First-principles data

Pb2HgSn3S6 [C2/m] | PET-MAD-S 1.6 (machine-learned potential) | G_H: 15.74 GPa | VRH Young's modulus: 40.37 GPa | Poisson's ratio (Hill): 0.282 | polycrystalline longitudinal sound velocity: 2.893 km/s | polycrystalline transverse sound velocity: 1.594 km/s | θ_D from elastic constants: 178.6 K
Na2AuGaF6 [C2/m, #12] | PET-MAD-S 1.6 (machine-learned potential) | G_H: 17.90 GPa | VRH Young's modulus: 46.63 GPa | Poisson's ratio (Hill): 0.303 | polycrystalline longitudinal sound velocity: 3.558 km/s | polycrystalline transverse sound velocity: 1.893 km/s | θ_D from elastic constants: 260.1 K
Ti3SbO2 [P-3m1] | MACE-MPA-0 (machine-learned potential) | G_H: 22.13 GPa | VRH Young's modulus: 63.79 GPa | elastic stiffness c11: 241.6 GPa | elastic stiffness c12: 155.8 GPa | elastic stiffness c13: 150.5 GPa | elastic stiffness c33: 236.6 GPa
NaBa2PtO6 [P4/mmm, #123] | SevenNet-0 (machine-learned potential) | G_H: 31.55 GPa | VRH Young's modulus: 85.09 GPa | elastic stiffness c11: 154.4 GPa | elastic stiffness c12: 46.20 GPa | elastic stiffness c13: 69.67 GPa | elastic stiffness c33: 168.5 GPa
Sc4TiNi5 [P4/mmm, #123] | MACE-MPA-0 (machine-learned potential) | G_H: 42.58 GPa | VRH Young's modulus: 113.3 GPa | elastic stiffness c11: 176.2 GPa | elastic stiffness c12: 81.06 GPa | elastic stiffness c13: 80.26 GPa | elastic stiffness c33: 168.7 GPa
V3AlN2 [P63/mmc] | SevenNet-l3i5 (machine-learned potential) | G_H: 45.01 GPa | VRH Young's modulus: 124.8 GPa | elastic stiffness c11: 227.3 GPa | elastic stiffness c12: 152.4 GPa | elastic stiffness c13: 160.2 GPa | elastic stiffness c33: 246.9 GPa
Nb3W5 [Im-3m, #229] | PET-OMat-S (machine-learned potential) | G_H: 82.70 GPa | VRH Young's modulus: 223.1 GPa | elastic stiffness c11: 384.1 GPa | elastic stiffness c12: 176.3 GPa | elastic stiffness c44: 70.96 GPa | Poisson's ratio (Hill): 0.349
HgMg2S2Se [P3m1, #156] | MACE-MPA-0 (machine-learned potential) | G_H: 14.45 GPa | VRH Young's modulus: 39.50 GPa | elastic stiffness c11: 75.09 GPa | elastic stiffness c12: 38.57 GPa | elastic stiffness c13: 34.84 GPa | elastic stiffness c33: 78.17 GPa
Li2MgZnN2 [R3m, #160] | PET-OMat-S (machine-learned potential) | G_H: 79.49 GPa | VRH Young's modulus: 190.6 GPa | elastic stiffness c11: 206.8 GPa | elastic stiffness c12: 47.17 GPa | elastic stiffness c13: 62.91 GPa | elastic stiffness c33: 190.8 GPa
VCu3 [Pm-3m] | r²SCAN (remark: doubtful) | G_H: 45.82 GPa | VRH Young's modulus: 124.2 GPa | Poisson's ratio (Hill): 0.355 | polycrystalline longitudinal sound velocity: 5.061 km/s | polycrystalline transverse sound velocity: 2.399 km/s | θ_D from elastic constants: 345.4 K
Rb2GeBr2I2 [I4/mmm, #139] | PET-OMAD-S (machine-learned potential) | G_H: 6.39 GPa | VRH Young's modulus: 16.90 GPa | elastic stiffness c11: 39.89 GPa | elastic stiffness c12: 7.26 GPa | elastic stiffness c13: 5.96 GPa | elastic stiffness c33: 26.86 GPa
Ba2Ni3P3 [Immm, #71] | MACE-MPA-0 (machine-learned potential) | G_H: 27.38 GPa | VRH Young's modulus: 70.80 GPa | Poisson's ratio (Hill): 0.293 | polycrystalline longitudinal sound velocity: 4.159 km/s | polycrystalline transverse sound velocity: 2.251 km/s | θ_D from elastic constants: 271.6 K
CrPt3 [I4/mmm, #139] | SevenNet-l3i5 (machine-learned potential) | G_H: 84.34 GPa | VRH Young's modulus: 225.8 GPa | elastic stiffness c11: 307.5 GPa | elastic stiffness c12: 204.8 GPa | elastic stiffness c13: 190.7 GPa | elastic stiffness c33: 313.0 GPa
CoPt2Pd [P4/mmm] | PET-OMat-S (machine-learned potential) | G_H: 77.77 GPa | VRH Young's modulus: 205.4 GPa | elastic stiffness c11: 347.8 GPa | elastic stiffness c12: 96.16 GPa | elastic stiffness c13: 144.8 GPa | elastic stiffness c33: 256.1 GPa
Pb3Sn2CdS6 [C2/m] | PBEsol | G_H: 28.29 GPa | VRH Young's modulus: 73.38 GPa | Poisson's ratio (Hill): 0.297 | polycrystalline longitudinal sound velocity: 3.824 km/s | polycrystalline transverse sound velocity: 2.055 km/s | θ_D from elastic constants: 236.7 K
FeIr2Al4 [P42/mmc, #131] | MACE-MPA-0 (machine-learned potential) | G_H: 99.46 GPa | VRH Young's modulus: 252.9 GPa | maximum zone-centre phonon frequency ω_max of the modelled cell: 414.9 cm-1 | E − E(I4/mmm ordering): -17.74 meV atom⁻¹ | Poisson's ratio (Hill): 0.272 | polycrystalline longitudinal sound velocity: 5.937 km/s